Computed values

| Crystal | Symmetry | Case | Functional | Remark | Substitution energy [eV] |
|---|---|---|---|---|---|
| Hg | No. 191 | substitutional magnesium impurity (11-fold site), 1/27 substitution | PBE | doubtful: it includes the strain energy of another functional's geometry | -0.17 |
| MoSeS | No. 12 | chlorine-on-sulfur substitution (site 2 of 2), 1/8 substitution | LDA | - | 1.11 |
| ordered NbW0.5Mo0.5S4 | No. 187 | antimony-on-sulfur substitution (site 1 of 4), 1/24 substitution | PBE | doubtful: it includes the strain energy of another functional's geometry | 2.10 |
| BiSbSTe2 | No. 160 | selenium-on-sulfur substitution, 1/7 substitution | r²SCAN+D3(BJ) | doubtful: it includes the strain energy of another functional's geometry | 0.10 |
| ordered Hf0.5Ti0.5N | No. 123 | vanadium-on-hafnium substitution, 1/8 substitution | MACE-MPA-0 (machine-learned potential) | - | 1.33 |
| Ti2CSn MAX phase | No. 194 | germanium-on-tin substitution, biaxially strained by +1.6% in the ordered crystal's own (0001) plane, 1 out of 8 | optB86b-vdW | doubtful: it includes the strain energy of another functional's geometry | -0.16 |
| Sn2TiS3Se3 | No. 156 | antimony-on-tin substitution (site 2 of 2), 1/8 substitution | PBE+D3(BJ) | doubtful | 0.88 |
| Y2C2IBr | - | Cl substituting for Br in a sheet, 1 in 4 | PBE | - | -0.38 |
| ordered W0.5Mo0.5Si2 | No. 11 | arsenic-on-silicon substitution (next to 2 Mo, 5 Si and 3 W), 1/16 substitution | PBEsol | - | 1.19 |
| LiC | No. 71 | boron-on-carbon substitution, 1/16 substitution | MACE-MPA-0+D3(BJ) (machine-learned potential) | - | 1.98 |
| HfSiC2 | Cm | Sc substituting for Hf (site 1 of 2), under -1.5% of biaxial strain in the (11-20) plane (on the ordered crystal's own axes), 1 in 8 | MACE-MPA-0 (machine-learned potential) | - | 0.66 |
| ordered MoS0.75Te1.25 | No. 6 | bromine-on-sulfur substitution (site 1 of 3), 1/6 substitution | PET-MAD-S 1.6 (machine-learned potential) | doubtful: it includes the strain energy of another functional's geometry | 1.25 |
| BP | No. 119 | beryllium-on-boron substitution, +1.5% (001) epitaxial strain, dopant fraction 1/16 | PBEsol | doubtful: it includes the strain energy of another functional's geometry | 0.97 |
| In2MgSe4 | No. 166 | gallium-on-magnesium substitution, 1/4 substitution | rev-vdW-DF2 | - | 2.15 |
| Al3Ir | No. 221 | manganese-on-iridium substitution, 1/8 substitution | PW91 | doubtful: it includes the strain energy of another functional's geometry | 1.64 |
| Ti3LiS6 | No. 164 | zirconium-on-titanium substitution (site 1 of 2), 1/12 substitution | SevenNet-l3i5 (machine-learned potential) | doubtful: it includes the strain energy of another functional's geometry | -0.34 |
| CsAlO2 | Fd-3m | Zn substituting for Al, 1 in 8 | LDA | - | 6.62 |
| AlTaTiC | No. 164 | gallium-on-aluminum substitution, 1/8 substitution | optB86b-vdW | doubtful: it includes the strain energy of another functional's geometry | -0.08 |
| SiSeS | No. 50 | arsenic-on-selenium substitution, 1/16 substitution | PBE+D3 | doubtful: it includes the strain energy of another functional's geometry | 1.55 |
| TiMo3C2N2 | P-3m1 | Se substituting for C, 1 in 8 | PET-OMat-S (machine-learned potential) | - | 2.54 |
| SnO2 | No. 65 | bismuth-on-tin substitution (site 2 of 2), +1% (110) epitaxial strain, dopant fraction 1/8 | PET-OMAD-S+D3(BJ) (machine-learned potential) | - | 2.71 |
| β-Y2Si2O7 | C2/m | Al substituting for Si, 1 in 6 | PBEsol | - | 2.69 |
| WMoTe4 | P21/m | Bi substituting for W, 1 in 4 | rVV10 | - | 1.84 |
| AgCo | No. 166 | magnesium-on-silver substitution, 1/16 substitution | PBEsol | - | -0.90 |
| cuprite Cu2O | - | chlorine-on-oxygen substitution, 1/8 substitution | RPBE | doubtful: it includes the strain energy of another functional's geometry | 2.55 |
| Si2GeC | No. 186 | boron-on-carbon substitution, 1/8 substitution | PET-MAD-S 1.6 (machine-learned potential) | - | -0.98 |
| FeNi5O6 | C2/m | Cu substituting for Ni (site 1 of 3), 1 in 10 | PBE | not the ground state; doubtful | -0.06 |
| Ni3CoSi8 | No. 47 | antimony-on-silicon substitution (next to 4 Ni), 1/16 substitution | PBE | doubtful: it includes the strain energy of another functional's geometry | 2.05 |
| Pd6ZnPb | P4/mmm | Ag substituting for Pb, 1 in 4 | SevenNet-l3i5 (machine-learned potential) | - | 0.86 |
| α-MoNa2O4 | - | tantalum-on-molybdenum substitution, 1/8 substitution | LDA | doubtful: it includes the strain energy of another functional's geometry | 0.81 |
| ordered GaTe0.75Se0.25 | No. 156 | antimony-on-tellurium substitution (site 2 of 3), 1/12 substitution | LDA | doubtful: it includes the strain energy of another functional's geometry | 0.99 |
| delafossite InAgO2 | - | germanium-on-indium substitution, 1/7 substitution | PBEsol | - | 0.01 |